Calculated properties

[rev-vdW-DF2] Ba2Ir2CoRhB4 (C222, No. 21): mean atomic volume = 17 Å³ per atom